At the RPBE//rev-vdW-DF2 level, Al(Me-amd) dissociation on Cu(111) (Al(Me-amd)* → Al* + Me-amd*) (Me-amd: N,N'-dimethylacetamidinate) (remark: DFT didn't follow the whole path) shows an E_a from the adsorbed reactant of 2.27 eV.

At the r2SCAN+rVV10 level, the etch step (*O)2SiF2 + HF(g) + NH3(g) → (*O)SiF3 + *OH + NH3(g) (HF breaking the Si-O back bond, with NH3 as the proton's relay; once the site has reacted with 1 HF) on a-SiO₂ surface at a coverage of 4.1 F nm⁻² (at the Si atom initially bonded to two F (1.56, 1.57 Å) and two O (1.60, 1.60 Å), 1.60 Å bond cleaved, 1.45 nm² surface cell) (remark: one edge is a state of the slab's back; one patch of a glass that a learned potential made; one site of one small amorphous model; the surface is metastable, as it has a lower form) shows a position of the slab's highest filled level prior to reaction, with the vacuum level set to zero of -8.84 eV, a vacuum-referenced lowest unoccupied eigenvalue of the slab prior to the step of -2.33 eV, a position of the slab's highest occupied electronic level after the step and loss of any gaseous product (vacuum level set to zero) of -8.70 eV and a bottom of the slab's unoccupied states relative to vacuum at the end of the step, with any evolved gas removed of -2.14 eV.

According to HSE06 on r2SCAN geometries, a Ga atom (bonded to 4 O; 3.84 Å from the defect) at an O vacancy (charge +2; the missing O was bonded to 3 Ga; nearest metals Ga at 1.8 Å, Ga at 2.3 Å, Ga at 2.4 Å, Ga at 2.5 Å and In at 3.5 Å) in amorphous indium gallium oxide with an atomic In:Ga ratio of 1:5 (remark: such values missed their lab check; a learned potential made the glass) has a nuclear quadrupole coupling constant C_Q of ⁷¹Ga of -17.4 MHz.

At the binary-encounter-Bethe (BEB) theory on G0W0 levels//ωB97X-D3(BJ) level, gaseous InCl2(NSi2H6) (name: dichloro(disilylamido)indium) (remark: not checked against measurements) shows an electron energy E_max at peak ionization cross section of 69 eV.

At the DFT (r2SCAN) level, a Ga dangling bond (backed by three As) near the interface of HfO2 on GaAs(110) (1.0 Å into the GaAs from interface 1, the upper (110) face of GaAs against HfO2, total charge 0, reaction: Ga• + H2O → Ga-OH + H) (remark: one path at one site in one model; the released atom ends up bonded, not free; may include a change elsewhere in the stack; not checked against measurements) shows an E_a,rev of 1.15 eV.

At the r2SCAN+rVV10 level, a surface Ga atom (bonded to 3 N, and to Cl of the adsorbate; level with the adsorbate-free surface's top heavy atom; one of 2 alike) beside intact adsorbed HfCl4 on bare GaN(10-10) (coverage 1.01 per nm²) shows a minimum bond distance r_min(Ga–N) of 1.83 angstrom, a maximum Ga–N bond length of 1.95 angstrom and a d(Ga–Cl_ads) of 2.44 angstrom.

At the HSE06 on r2SCAN geometries level, a Ga atom (bonded to 4 O; 3.42 Å from the defect) at an O vacancy (charge 0; the missing O was bonded to 3 Ga; nearest metals Ga at 1.5 Å, Ga at 1.6 Å, Ga at 2.3 Å, Ga at 3.4 Å and Ga at 3.4 Å) in amorphous gallium zinc oxide with an atomic Ga:Zn ratio of 5:1 (remark: such values missed their lab check; a learned potential made the glass) shows a nuclear quadrupole coupling constant C_Q of ⁷¹Ga of 17.5 MHz.

At the hybrid DFT (HSE06) level, Sr on Hf's site next to Ti on Hf's site in HfZrO4 (space group Pc) (polar orthorhombic phase, Hf and Zr in alternate (001) planes, charge -1, spin 1/2, about C1 symmetry, nucleus: Sr with 8 O at 2.33 to 3.02 Å, part of the defect, 2.33 Å from the atom with the most spin) (remark: this charge is never the stable one) shows a Voronoi atomic spin population ρ of 0.021 electrons, a spin-up minus spin-down s occupation in the atom's PAW sphere of 0.007 electrons, an atomic p spin population ρ_p (PAW sphere) of 0.012 electrons, a d-projected spin magnetization within the atom's PAW sphere of 0.013 electrons and a f component of the site's PAW-sphere spin magnetisation of 0.003 electrons.

According to r2SCAN+rVV10//rev-vdW-DF2, the reaction Ru(dmbd)(CO)3* → Ru(CH3C(CH2)C(CH2)CH2)(CO)3* + H* on Al-terminated RuAl(100) precovered with 1.9 CH3CH(CH2)CH3 per nm² (1.61 nm² cell, dmbd: 2,3-dimethylbutadiene) (remark: the same calculation in rev-vdW-DF2 missed its lab check on clean surfaces' barriers; DFT didn't follow the whole path; it binds differently on the clean surface) has a change in apparent activation energy relative to the clean surface, both measured from the gas phase of 0.26 eV.

According to rev-vdW-DF2, BOC(CH₃)(CHC(CH₃)(O))(ads) on Ir(100) has a q_Bader(ads) of -0.20 e, a ΔΦ_ads at an area of 1.19 nm² per adsorbate of -0.62 eV and an ω_max of the adsorbate (harmonic) of 3042 cm^-1.

At the DFT (r2SCAN) level, molybdenum monophosphide (space group P6̄m2, no. 187) (WC-type phase, under pure shear stress on (101̄0) along [1̄21̄0]) (remark: this method missed its lab check) shows a τ_ideal (true shear stress, first peak) of 17.2 GPa and a theoretical shear strength normalised by the shear modulus of 0.141.

According to hybrid DFT (HSE06), a complex of a N atom occupying an O lattice site and a N atom occupying an O lattice site in C-type yttrium sesquioxide (charge -1, spin 1/2, about C2 symmetry, nucleus: Y with 1 N at 2.29 Å and 5 O at 2.29 to 2.34 Å, 2.29 Å from the atom with the most spin, mean of 2 alike) (remark: this charge is never the stable one; the isotropic part lacks core polarization) has a smallest-magnitude principal component of A(⁸⁹Y) of 2.50 MHz, a ⁸⁹Y principal hyperfine coupling constant (intermediate in magnitude) of 3.27 MHz and a ⁸⁹Y principal hyperfine coupling constant (largest in magnitude) of 3.37 MHz.